At the PBE0-D3(BJ)//ωB97X-D3(BJ) level, gaseous SiF3(iPr-amd) (name: (N,N'-diisopropylacetamidinato)trifluorosilane) (remark: not checked against measurements; the ion is at best metastable; a dipole-bound anion wouldn't show in this basis) shows an adiabatic electron affinity of 0.00 eV.

At the DFT-PBEsol level, the band of the Hf-O stretch of O bonded to C and Hf (mixed with the O-C stretch of CH3 bonded to O; one mode per cell) at the reacting site after the step O-H* + O-Hf(OMe)3* → (O)2Hf(OMe)2* + MeOH (earlier: Hf(OMe)4 monomer binds at O-H and loses OMe as MeOH) on a-SiO2 surface at a coverage of 4.1 OH/nm² (1.5 nm² supercell) (remark: not checked against measurements; one small patch, and a learned potential made the glass; the product may have lower forms; rough, from few k-points) shows an infrared intensity (per cell, summed over both in-plane directions) of 2.1 km/mol.

At the DFT-PBEsol level, polar o-ZrO2 co-doped on the cation sublattice with Ba (6.25%) and Nb (12.5%) (zero external stress, single Zr26Nb4Ba2O64 SQS cell, concerted ferroelectric switching by O migration across the cation layers via Pbcm) (remark: the same calculation in r2SCAN+rVV10 missed its lab check; real films switch at far lower fields) shows an intrinsic coercive field from the path's steepest slope (forward) of 11.8 MV/cm and an intrinsic coercive field from the path's steepest slope (backward) of 14.0 MV/cm.

At the level of a mean-field microkinetic model on optB88-vdW//rev-vdW-DF2 (worse than guessing on published processes), the thermal ALD recipe for Co on Co(0001) (Co(acac)2 dose, purge, B2H6 dose, purge) (doses: 10 Pa for 2 s then 100 Pa for 10 s, with 5 s purges, acac: acetylacetonate) (remark: this model missed its lab check; the model has no sink for the precursor's carbon, so any that stays limits growth; saturation is unsure, as dense layers rebuild the surface; no growth of Co, with solid B6O favoured; that may be false, as this functional puts deposition too far uphill) shows a net Co growth per cycle (100 °C) of 0.00 atoms/nm².

According to ωB97M-V//ωB97X-D3(BJ), gaseous RhH(PH2)Cl3 (remark: a ground state's spin is unsure; a species has a lower, rearranged form) has an energy of the triplet relative to the singlet of 17.1 kJ/mol.

At the r²SCAN ΔSCF on r²SCAN+rVV10 geometries level, a surface O atom (bonded to H and 2 Zn; accepting an H bond from O; 0.2 Å above the adsorbate-free surface's top heavy atom) beside the adsorbed product of the step O-H* + In(NMe2)3 → O-In(NMe2)2* + HNMe2 on hydroxylated (0001) surface of wurtzite ZnO with 5.6 bridging OH groups per nm² (surface coverage 0.92 nm⁻²) (remark: its lab check passed, but had no case like this; the slab has an unscreened polarization field; the product may have lower forms; less sure, as electrons probably drifted into a level that the hole pulls down) shows a final-state (screening) part of the O 1s shift (relative to the substrate's own line) of 1.06 eV.

According to rev-vdW-DF2//r²SCAN+rVV10, the reaction O(surface) + H2S(g) → S(surface) + H2O(g) on initially bare tetragonal SrTiO3(001), SrO-ended, after replacing 14.9 O per nm² by S (surface unit cell of 1.21 nm²) (remark: not checked against measurements; a rebuilt layer, which a real surface needn't reach; the slab may be too thin) has a mean reaction energy (from zero up to this coverage) of 0.34 eV and a mean reaction energy (from 9.9 per nm² up to this coverage) of 0.72 eV.

At the G0W0@ωB97X-D3(BJ)//ωB97X-D3(BJ) level, gaseous CuCp(py) (name: (cyclopentadienyl)(pyridine)copper) (remark: not checked against measurements) shows a binding energy of occupied level 1 (counted from the highest, with levels of like energy grouped) of 6.6 eV, a binding energy of occupied level 2 (counted from the highest, with levels of like energy grouped) of 7.9 eV, a binding energy of occupied level 3 (counted from the highest, with levels of like energy grouped) of 8.5 eV, a binding energy of occupied level 4 (counted from the highest, with levels of like energy grouped) of 9.0 eV, a binding energy of occupied level 5 (counted from the highest, with levels of like energy grouped) of 9.1 eV and a binding energy of occupied level 6 (counted from the highest, with levels of like energy grouped) of 10.4 eV.

According to DD-PBE0 on HSE06 geometries, a pair made of Si at the Hf position and Sr at the Hf position in m-hafnium dioxide (charge -1, spin 1/2, about C1 symmetry, nucleus: Hf with 7 O at 2.01 to 2.33 Å, 2.1 Å from the atom with the most spin) (remark: this charge is never the stable one; the isotropic part lacks core polarization) has an isotropic ¹⁷⁷Hf hyperfine coupling a of -10.8 MHz and an axial ¹⁷⁷Hf hyperfine coupling b (A∥ = a + 2b) of 0.64 MHz.

According to r²SCAN-D4//ωB97X-D3(BJ), the gas-phase dissociative ionization e⁻ + W(CO)5(NMe3) → W(CO)4(NMe3) + CO⁺ + 2 e⁻ (remark: not checked against measurements) has a thermochemical threshold energy at 0 K of 15.71 eV.

According to r²SCAN+rVV10, Sn on Mo's site beside an adatom of H in free-standing monolayer 2H-MoS2 (remark: such values missed their lab check) has a transition level above valence band (+1/0) of 0.19 eV, a transition level below conduction band (+1/0) of 1.58 eV, a transition level relative to the vacuum level (+1/0) of -5.97 eV, a transition level above valence band (0/-1) of 0.98 eV, a transition level below conduction band (0/-1) of 0.79 eV and a transition level relative to the vacuum level (0/-1) of -5.18 eV.

At the r²SCAN+rVV10 level, Ti(NMe2)4 adsorbed on bare Si0.5Ge0.5(100), with buckled dimers (p(2×2)) (intact molecule, surface coverage 0.82 nm^-2) (remark: partly dissociated, with a bond stretched by over 18%; one random arrangement of the alloy) shows a deformation energy of the surface of 0.84 eV, a deformation energy of the adsorbate of 3.18 eV, an interaction energy of the deformed adsorbate and surface of -7.37 eV and a nonlocal dispersion term of the adsorption energy of -0.86 eV.

At the DFT-r2SCAN level, Y at the Si position in trinickel silicide (Pm-3m, #221) (remark: not checked against measurements) shows a solution energy (against bulk Y and bulk Si) of 2.23 eV.

According to HSE06 ΔSCF on r²SCAN+rVV10 geometries, an O atom (in C2H6AlO; bonded to H and Al) of the adsorbed product of the step O-AlEt2* + H2O → O-AlEt(OH)* + C2H6 (earlier: AlEt3 monomer binds at O-H and loses Et as C2H6) on a-Ta2O5 with OH coverage of 4.7 nm⁻² (surface coverage 0.79 nm⁻²) (remark: not checked against measurements; one small patch, and a learned potential made the glass; the surface is metastable, as it has a lower form; the product may have lower forms) has a core-level O 1s binding-energy shift (relative to O bonded to 2 H in gaseous H2O) of -4.81 eV.

According to ωB97M-V//ωB97X-D3(BJ), gaseous Ru(NH2)2Cl2 has an energy of the triplet relative to the singlet of 33.9 kJ/mol.

According to DFT-HSE06, a pair made of substitutional Sn and Ni in an interstitial position in diamond cubic elemental silicon (Fd-3m, #227) (charge +1, spin 1/2, about Cs symmetry, nucleus: Ni with 5 Si at 2.26 to 2.38 Å and 1 Sn at 2.52 Å, part of the defect and with the most spin) (remark: transition-metal guests' couplings missed their lab check; sensitive to the k-mesh; much of the isotropic part may be the PAW potential's error; the orbital term is left out, and may be large) has a principal ⁶¹Ni hyperfine value (smallest in size) of 3.74 MHz, a principal ⁶¹Ni hyperfine value (middle in size) of 3.78 MHz, a principal ⁶¹Ni hyperfine value (largest in size) of 138 MHz and a core-polarization part of the isotropic ⁶¹Ni hyperfine coupling of 45.1 MHz.